VSe2H, two-dimensional structure by r2SCAN -> computed maximum bandgap in the neighbourhood of the Fermi energy 1.736 eV, computed E_LUMO − E_HOMO 1.736 eV
Pb4S3Te (Amm2) by mBEEF -> computed maximum bandgap in the neighbourhood of the Fermi energy 0.499 eV, computed E_LUMO − E_HOMO 0.499 eV
SrMg2Pt (R3m), (11-20) surface, 11.5 Å film by r2SCAN -> average nearest-neighbor distance ⟨dNN⟩ 2.770 Å, film thickness (nucleus to nucleus) 9.732 Å, closest atom–atom distance 2.556 Å
epsilon-InSe, two-dimensional structure, 3-layer slab by PBEsol+D3 -> valence band maximum below the vacuum level 5.52 eV
strontium iron ruthenium oxide SrFeRuO6 (P312) by PBEsol (remark: doubtful) -> bulk elastic modulus 107 GPa
Cd5ZnS4Se2 (Pmm2) by HSE06 -> a-axis length 4.154 Å, b-axis length 12.54 Å, unit cell dimension c 5.903 Å, crystallographic density Dx 4.932 g/cm^3, average nearest-neighbor distance ⟨dNN⟩ 2.512 Å, average bond length from Se to its 4 closest atoms 2.599 Å
InAlAsSb (Pmmn), (1 0 0)-oriented surface, slab thickness = 22.5 Å by HISS (remark: doubtful: it includes the strain energy of another functional's geometry) -> surface energy γ 0.22 J m-2
SrSbO2Cl (Cmcm), (1 0 0)-oriented surface, slab thickness = 8.5 Å by HSE06 -> computed minimum vertical band gap 2.800 eV
magnesium cadmium mercury telluride Mg4Cd5HgTe10 (C222) by HSE06 -> average bond length from Hg to its 4 closest atoms 2.845 Å
iridium nickel selenide IrNiSe4 (C2/m), tellurium-on-selenium substitution (next to 2 Ir and 1 Ni), 1 of 24 replaced by HSE06+D3(BJ) -> electronic DOS in a window of about ±0.4 eV centered on the Fermi energy 0.255 states/eV per atom
Ga6S6TeSe2 (C2/m) by LDA (remark: doubtful: it includes the strain energy of another functional's geometry) -> energy of mixing ΔE_mix (reference states: Ga2S2Te and Ga2S2Se, both in space group R-3m) 11.22 meV/atom
C15 TiCr2, tungsten-on-titanium substitution, 1 of 8 replaced by PBEsol -> electronic DOS in a window of about ±0.4 eV centered on the Fermi energy 0.661 states/eV per atom
MgCu2SiSe4 (Pmn21), Pb substituting for Si, 1 in 4 by HSE06 -> a-axis length 8.059 Å, b-axis length 6.912 Å, unit cell dimension c 6.596 Å, mean dopant-site bond length (CN = 4) 2.628 Å, relative change in volume per atom 2.975 %
monoclinic Gd2O3 (C2/m), Sc substituting for Gd (site 1 of 3), 1 in 12 by PBEsol -> substitution energy E_sub 0.29 eV
hafnium manganese oxide HfMnO4 (P2/c) by PBEsol (remark: not the ground state) -> largest on-site spin moment 2.442 μ_B
Mg2GeSiN4 (Pmn21), bismuth-on-silicon substitution, 1 of 4 replaced by r2SCAN -> net magnetic moment of the simulation cell (spin only) 1 μ_B, largest on-site spin moment 0.251 μ_B
Nb5Se4 (I4/m), Pt substituting for Nb (12-fold site), 20% Pt by GFN1-xTB (tight binding) (remark: doubtful: it relaxed to a cell whose proportions differ from the given one's by over 8%) -> electronic DOS in a window of about ±0.4 eV centered on the Fermi energy 1.335 states/eV per atom
tantalum niobium germanide TaNb2Ge2 (P4/mbm), (1 0 0)-oriented surface, slab thickness = 3.4 Å by WC (remark: doubtful: it includes the strain energy of another functional's geometry) -> surface energy γ 2.51 J m-2
Y6Sb5Se (C2/m), silicon-on-antimony substitution (site 2 of 3), 1 of 15 replaced by PBEsol -> electronic DOS in a window of about ±0.4 eV centered on the Fermi energy 0.194 states/eV per atom
Mg-Ru-Ga compound Mg2RuGa (P63/mmc), (10-10)-oriented surface, slab thickness = 7.5 Å by PBEsol -> vacuum work function 3.57 eV
Li2BaGeO4 (I-42m), (1 0 0)-oriented surface, slab thickness = 8.1 Å by HISS+SOC -> computed minimum vertical band gap 5.161 eV
gold silicide Au4Si (I-42m), (1 1 0)-oriented surface, slab thickness = 4.0 Å by HSEsol (remark: doubtful: it includes the strain energy of another functional's geometry) -> surface energy γ 1.01 J m-2
Ba2AuSe (Cmcm), (100) surface, 11.3 Å film by vdW-DF3-opt2 (remark: doubtful: it includes the strain energy of another functional's geometry) -> surface energy γ 0.68 J m-2
AuAg2In (I-4m2) by HSE06 -> electronic DOS in a window of about ±0.4 eV centered on the Fermi energy 0.269 states/eV per atom
Ru-Ga-Al compound Ru3Ga2Al (Cmmm) by AM05 -> electronic DOS in a window of about ±0.2 eV centered on the Fermi energy 0.850 states/eV per atom
sodium lithium niobium selenide NaLiNb2Se4 (P-3m1), (10-10)-oriented surface, slab thickness = 15.1 Å by HSE06 -> vacuum work function 4.54 eV
Ga4AlN3P2 (C2), (1 0 0)-oriented surface, slab thickness = 15.4 Å by HSE06 -> computed minimum vertical band gap 1.272 eV
chalcopyrite AgInSe2, iridium-on-silver substitution, 1 of 8 replaced by r2SCAN (remark: doubtful: the moment doesn't fit the electron count, so bands are partly filled on this k-mesh) -> net magnetic moment of the simulation cell (spin only) 1.111 μ_B, largest on-site spin moment 0.608 μ_B
Sr-Rh-Zn compound Sr2Rh5Zn5 (Pmmm), neutral interstitial boron atom, calculated in a cell of 24 atoms by HSE06 -> electronic DOS in a window of about ±0.4 eV centered on the Fermi energy 0.340 states/eV per atom
Ti3NbAl12 (Im-3m) by N12-SX (remark: doubtful: it includes the strain energy of another functional's geometry) -> energy of mixing ΔE_mix (reference states: TiAl3 and NbAl3, both in space group Pm-3m) 1.806 meV/atom
Ni-Cu compound Ni5Cu4 (I4/mmm) by r2SCAN (remark: doubtful) -> largest on-site spin moment 0.556 μ_B
TiAuAl (I4mm), (100) surface, 8.8 Å film by v2-sregTM -> computed bandgap energy 0.00 eV